formula	space group	functional	remark	result
(10-11) Y2MgNi16 surface	No. 160	r²SCAN	-	surface energy per unit area 1.99 J m-2
hexagonal Re (10-10) on rhombohedral Sr2NBr (10-14)	-	r²SCAN+rVV10	-	shortest interatomic distance across the interface 1.90 angstrom; dipole potential step across the interface 3.14 eV
BiCd on amorphous Al2O3	-	r²SCAN with HSE06 band edges	a learned potential made the glass; doubtful	hole injection barrier 4.28 eV
Si0.78125Ge0.21875/Si0.375Ge0.625 on Si(001)	-	HSE06 with spin–orbit coupling	-	conduction-band edge of the second layer above that of the first layer 0.164 eV; valence-band edge of the first layer above that of the second layer -0.427 eV; computed energy gap of the first layer 0.956 eV; computed energy gap of the second layer 0.693 eV
1L-WTeSe/1L-WSeTe	-	r²SCAN+rVV10 with HSE06 band edges	this method failed a lab check: barrier for holes	valence-band edge of the bottom layer above that of the top layer 0.677 eV
B2 NdCd (100) on cubic TaN (100)	-	r²SCAN+rVV10	-	ideal work of separation (W_sep) 2.18 J m-2; shortest interatomic distance across the interface 2.41 angstrom; CPD -0.240 eV
Zn0.25Mg0.75S/ZnS0.625Se0.375 on Zn0.6875Cd0.3125S(001)	-	HSE06 with spin–orbit coupling	-	conduction-band edge of the second layer above that of the first layer -0.226 eV; valence-band edge of the first layer above that of the second layer -1.10 eV; computed energy gap of the first layer 4.14 eV; computed energy gap of the second layer 2.81 eV
ReSi on Ge(111)	-	r²SCAN with HSE06 band edges	-	electron injection barrier 0.631 eV; hole injection barrier 0.0218 eV